With DFT-r2SCAN, we obtain for GaInAl2S6 (P-6m2, hexagonal) (lattice fixed to that of Sc2InGaS6) a mean NN distance of 2.503 angstrom and an Al-site bond length averaged over the 6 nearest neighbours of 2.628 angstrom.

With DFT-PBE, we obtain for Co2RuIr (P4/mmm, tetragonal) (lattice fixed to that of TaRuCo2) a mean NN distance of 2.635 angstrom and an Ir-site bond length averaged over the 12 nearest neighbours of 2.638 angstrom.